Simulation summary

Formula  Symmetry  System  Theory  Remark  Result
GaNiPdMn  I-4m2, no. 119  +2% biaxial strain in the (001) plane, other dimensions held  SCAN  -  magnetic moment 1.1 Bohr magnetons per atom
VMgSe2  C2/m, no. 12  -  DFT-PBEsol  -  E_form -0.8 eV/atom
MgSnF6 (magnesium hexafluorostannate)  R-3, no. 148  -  DFT-PBEsol  doubtful: two programs disagree under PBEsol  VRH Poisson's ratio -0.001
TiHfFeLiO6  R3, no. 146  -  hybrid DFT (HSE06)  -  highest spin moment of any atom 4.138 μ_B
VTaHf2S8  P3m1, no. 156  on the lattice of Hf2TaZrS8  r2SCAN+rVV10  doubtful  magnetic moment 0.1 Bohr magnetons per atom
4H hexagonal silver  -  +1% uniaxial strain along [11-20]  PBEsol+SOC  -  density of states within about 0.2 eV of the Fermi energy 0.279 states/eV per atom; average Fermi velocity 13.47 10⁵ m/s
Ni6CuW  P4/mmm, no. 123  -  HSEsol  -  cell volume per atom 11 Å^3/atom
Lu2AsTe  P-6m2, no. 187  -  DFT (r2SCAN)  -  cell volume per atom 25 Å^3/atom
TeP2  P-3m1, no. 164  at 1 GPa  rev-vdW-DF2  -  density of states within about 0.2 eV of the Fermi energy 0.168 states/eV per atom
Al2Ga4InN7  R3m, no. 160  -  DFT (r2SCAN)  -  cell volume per atom 12 Å^3/atom
V2Nb2Ti3N7  R3m, no. 160  +2.25% biaxial strain in the (0001) plane, other dimensions held  DFT (r2SCAN)  doubtful  ΔE vs. the undeformed cell 19.45 meV/atom
GaNi2Eu  P63/mmc, no. 194  -  DFT (r2SCAN)  -  cell volume per atom 18 Å^3/atom
Al10Cu2Au3Pt  Amm2, no. 38  -  PET-MAD-S 1.6 (machine-learned potential)  -  E_form -0.2 eV/atom
Y2Ni4AlGe3  P-4m2  -1.5% uniaxial strain along [100]  hybrid DFT (HSE06)  -  calculated E_gap 0.0 eV
Zr2ScFe2Cu  I4mm  +3.6% biaxial strain in the (110) plane  DFT-PBEsol  -  cell volume per atom 16 Å^3/atom
Hf5Fe4Ga  P4/mmm  -  DFT (LDA)  -  Debye characteristic temperature from elastic data 279.0 K
K4Au2PBi  Amm2, no. 38  +1% uniaxial strain along [100]  DFT (r2SCAN)  -  calculated direct gap E_g,dir 1.260 eV
IrSr3C3P2N  Pm, no. 6  -  DFT-PBEsol  -  bulk modulus B_0 32 GPa
Ni2Co4Al3  P-3m1  -  EAM (force field)  -  min. optical phonon freq. at Γ (imag. as negative) 96.49 cm⁻¹
Ni3Co4Pt  P3m1, no. 156  -  DFT-PBEsol  -  bulk modulus B_0 239 GPa
AlZr4SiC2  P-6m2, no. 187  -  WC  -  density of states within about 0.2 eV of the Fermi energy 0.379 states/eV per atom
C6H14N4O4Te2  P-1, no. 2  -  r2SCAN0  -  calculated direct gap E_g,dir 3.591 eV
Zn2Mn  Pmn21, no. 31  -  DFT-PBEsol  -  magnetic moment 0.0 Bohr magnetons per atom
AgBa2LiAs2  P-6m2, no. 187  -  hybrid DFT (HSE06)  doubtful: it includes the strain energy of another functional's geometry  E_form -1.0 eV/atom
Cu3POSe3  Cm, no. 8  -  hybrid DFT (HSE06)  doubtful: it includes the strain energy of another functional's geometry  E_form -0.5 eV/atom
Mo2Ta  Fd-3m, no. 227  -  PBEsol+SOC  -  density of states within about 0.2 eV of the Fermi energy 1.050 states/eV per atom
NiFe3O6  Cmmm  -  r2SCAN+rVV10  not the ground state  magnetic moment 0.8 Bohr magnetons per atom
RuNi3Ag3Al  R3m  -  DFT (r2SCAN)  -  magnetic moment 0.4 Bohr magnetons per atom
Zn3Cd2Mg3O8  Cm, no. 8  -  DFT (r2SCAN)  -  cell volume per atom 13 Å^3/atom
CrGeO4  P-421m  -  MACE-MPA-0 (machine-learned potential)  -  Voigt–Reuss–Hill shear modulus 96.86 GPa; VRH Young's modulus 249.7 GPa; single-crystal elastic constant C11 255.8 GPa; single-crystal elastic constant C12 164.5 GPa; single-crystal elastic constant C13 131.9 GPa; single-crystal elastic constant C33 432.5 GPa
P4Se3 (tetraphosphorus triselenide)  R-3m, no. 166  -  SCAN+rVV10  -  density of states within about 0.2 eV of the Fermi energy 0.095 states/eV per atom
Sn8Au2Pd3Co  Pm, no. 6  -  DFT-PBEsol  -  cell volume per atom 21 Å^3/atom